Computed values

r2SCAN ΔSCF run on 4H-SiC [P63mc], nearest-neighbor C_i–C_i pair, 4H polytype, charge 0, on the C site with 4 Si at 1.88 to 1.90 Å, atom: C with 1 C at 1.45 Å and 3 Si at 1.82 to 1.86 Å, bonded to the defect's own C (remark: such values missed their lab check) finished: C 1s core-level shift relative to the same site in the perfect crystal = -0.44 eV, C 1s core-level shift with respect to the site-averaged pristine bulk value = -0.47 eV, initial-state contribution to the C 1s core-level shift relative to the same site in the perfect crystal = -0.56 eV, screening contribution to the C 1s binding-energy shift with respect to the corresponding site in the pristine crystal = 0.12 eV
r2SCAN on r2SCAN+rVV10 geometries run on OSG (SiCOH) with one methyl group per three Si atoms (modeled as Si30C10O55H30), one CH4 molecule, diffusion bottleneck in a single cell, its center 1.16 Å from the closest atom of the guest-free glass, closest contact d(H···H) = 2.15 Å (remark: not checked against measurements; the glass is a bond-switching model) finished: permeation barrier (highest point on the lowest-barrier path through the glass, relative to the free gas) = 0.88 eV, diffusion energy barrier ΔE_diff (top of the easiest pathway through the glass, with the lowest-energy site as zero) = 0.99 eV